Calculated properties

With PBE, we obtain for bismuth-IV a largest Bi–ligand distance in the first coordination shell of 3.782 angstrom. With PBE+D3(BJ), we obtain for Pd₂HfTe₄Se₂ in P3m1 (+1.6% biaxial strain in the (0001) plane) a lattice constant a of 3.957 angstrom, a lattice constant c of 16.11 angstrom, a mass density of 8.057 g/cm^3, a mean distance to the closest neighbouring atom of 2.702 angstrom, a shortest Hf–neighbor distance in the first coordination shell of 2.879 angstrom and a largest Hf–ligand distance in the first coordination shell of 2.890 angstrom. With PET-OMAD-S (machine-learned potential), we obtain for BaSrCaMgSi2O8 in P3m1 (-3% uniaxial strain along [0001]) a strain energy per atom of 9.197 meV per atom and a uniaxial tensile stress (negative in compression) of -8.095 GPa. Calculations on cubic tungsten(VI) oxide (+1.5% uniaxial strain along [111]) with PBE (remark: without LO-TO splitting) yield an ω_max(Γ) of 567 1/cm.